Simulation summary

TcBe16Sn15As32 [P-4], (110) facet by r²SCAN → surface energy 0.8 J/m2
La3Ir2 [R-3] by a calculation of the electrons' pair interaction (RPA screening on LDA's bands) → screened Coulomb repulsion μ 0.29
CaVSi4O11 [Pna2_1] by r2SCAN+U (on a learned potential's structures, which DFT didn't relax again where its forces were small, with any size correction from that potential's own relaxations) (remark: here with no correction for the supercell's size) → migration barrier for interstitial H along the easiest path 1.254 eV
La4SnTe3 [I4/mmm], (105) facet by r2SCAN+rVV10 → work function 3.0 eV
La2Pd6B [R-3m] by r²SCAN → volume 17 Å³/atom
NbVP [Pnma], (112) facet by r²SCAN → work function 4.2 eV
Y2TeSe2 [Immm] by r2SCAN+rVV10 → formation energy -2.0 eV/atom
Fe6GaAl [Cmmm] by r²SCAN → volume 12 Å³/atom
RhPdB [P2_1/m], (001) facet, slab: large by RPBE → adsorption energy of H by RPBE -0.204 eV, adsorption energy of CO by RPBE -1.21 eV, adsorption energy of H less that of CO by RPBE 1.01 eV
Ag2InGaS4 [I-4] by HSE06+D3 → calculated least direct gap 1.93 eV, calculated band gap with spin-orbit coupling 1.93 eV, density 4.92 g/cm³, energy above competing phases 0 meV/atom
Hf3TiO8 [P-1] by r2SCAN (on a learned potential's structures, which DFT didn't relax again where its forces were small, with any size correction from that potential's own relaxations) → migration barrier for interstitial Cu along the easiest path 1.693 eV
SrCu4Au8 [I4/mmm], (310) facet by r²SCAN → surface energy 1.1 J/m2
CrHf7Zr8O32 [I-42m] by r²SCAN → formation energy -3.6 eV/atom
Ti3O [P-31c], (0001) facet by r²SCAN → work function 4.6 eV
CaSi2 [I4_1/amd] by r²SCAN → magnetic moment 0.0 μB/atom
RuBe2Zn [P4/mmm] by r²SCAN → shear modulus 108 GPa, Young's modulus 271 GPa
BaCu2Se2 [Pnma] by r²SCAN → electronic permittivity by r2SCAN 8.97
Ti2TaSe4 [C2/m] by r²SCAN → formation energy -1.1 eV/atom
Ca2Mg(CO3)3 [P-3c1] by r2SCAN+rVV10 → bulk modulus 96 GPa
Cd(SH)Br [P6_3mc] by HSE → calculated band gap 3.6 eV
tetragonal YSi2 by r2SCAN+rVV10 → bulk modulus 94 GPa
chalcopyrite CuGaS2 [I-42d] by r2SCAN+rVV10 → formation energy -0.7 eV/atom
Hg3SeS2 [C2], (101) facet by r²SCAN → surface energy 0.2 J/m2
Zn3WN4 [Pmn2_1], face: (0 1 0), atoms: as cut by a search for surface states (r2SCAN) → calculated gap at the face 1.79 eV